Simulation summary

According to transition-state theory on ωB97M-V//r2SCAN+rVV10, tris(methylcyclopentadienyl)yttrium adsorbed on a-HfO₂ with an OH site density of 6.7 sites/nm² (1.19 nm² of surface per supercell) (remark: not checked against measurements; crowded by its periodic images; one patch of a glass that a learned potential made) has a Arrhenius activation energy of molecular desorption (250 °C) of 1.58 eV, a log10 of the rate constant of molecular desorption in s⁻¹ (150 °C) of 0.9, a log10 of the rate constant of molecular desorption in s⁻¹ (250 °C) of 4.5, a log10 of the rate constant of molecular desorption in s⁻¹ (350 °C) of 6.9 and a log10 of the rate constant of molecular desorption in s⁻¹ (450 °C) of 8.6.